Simulation summary

At the DFT (PBEsol) level, Ba2ScTaO6 (space group P4/mmm) (-1% uniaxial strain along [001]) shows a volume of 13.7 Å³/atom.

At the DFT (PBEsol) level, AgSn2Se3 (space group Immm, No. 71) (+2% biaxial strain in the (001) plane, other dimensions held) shows a density of states within about 0.2 eV of the Fermi level of 0.367 states/eV per atom, an energy relative to the unstrained cell of 8.307 meV/atom and a mean in-plane stress, positive in tension of 2.746 GPa.

According to r2SCANh, KMgBiI6 (space group P312, No. 149) (+1.5% biaxial strain in the (0001) plane, other dimensions held) has a calculated band gap of 3.71 eV.

According to DFT (r2SCAN), GaAuTe2 (space group R-3m, No. 166) (on the lattice of ScAuTe2) has a density of states within about 0.2 eV of the Fermi level of 0.548 states/eV per atom and a mean Fermi velocity of 7.716 10⁵ m/s.